First-principles data

At the GGA-PBE level, Al2GaAs3 (space group P3m1, No. 156) (remark: doubtful) shows a total (electronic + ionic) dielectric constant of 13.4.

According to PBE+D3(BJ), ZnSnO2 (space group P4mm) has a total (electronic + ionic) dielectric constant of 13.0.